Simulation summary

Within HISS, a Cr_V center in strontium vanadium oxide (SrV₂O₅) (space group Pmmn, #59) (1 out of 8) (remark: doubtful: the cell isn't fully relaxed) is found to have a computed maximum gap around the Fermi energy of 3.889 eV, a computed energy gap between occupied and unoccupied states of 3.889 eV, a total spin moment per cell of 1 Bohr magnetons and a maximum atom-resolved spin moment of 1.642 Bohr magnetons.

A Sb_Se center (site 2 of 4) in lead cadmium selenide (PbCd₅Se₆) (space group R3, #146) (1 out of 24) was studied in r2SCAN+rVV10+SOC (remark: doubtful: it includes the strain energy of another functional's geometry), where its substitution energy E_sub equals 2.03 eV.

A H_O center (next to 2 Cu) in barium copper oxide (Ba₂CuO₃) (space group Immm, #71) (1 out of 15) was studied in DFT-HSE06 (remark: doubtful: the cells may differ in a second way, such as a distortion that only some of them made, so their differences needn't come from the stated change), where its substitution energy E_sub equals 1.58 eV.

A neutral As vacancy in Ti6AuAs2 (space group P31m) (27-atom cell) was studied in rev-vdW-DF2, where its N(E) within ~0.4 eV of E_F equals 1.058 states/eV per atom.

A (110)-oriented surface of RuRh₂Pd intermetallic (space group P4/mmm, #123) (7.6-Å-thick slab) was studied in DFT-HSE06, where its N(E) within ~0.2 eV of E_F equals 0.787 states/eV per atom.

An Au_Se× center (next to 3 Au, 2 Ba and 1 Sc) in barium scandium gold selenide (BaScAuSe₃) (space group P2₁/m, #11) (24-atom host supercell, chemical potentials taken from the elemental phases) was studied in DFT-PBEsol, where its E_form equals 1.88 eV.

Within DFT-HSE06, a (100)-oriented surface of La₄Ag₃Sn intermetallic (space group I4/mmm, #139) (5.4-Å-thick slab) is found to have a N(E) within ~0.2 eV of E_F of 0.946 states/eV per atom.

Y₅NiAu₄ intermetallic (space group P4/mmm, #123) was studied in DFT-PBEsol, where its mean atomic volume equals 21.7 Å³/atom.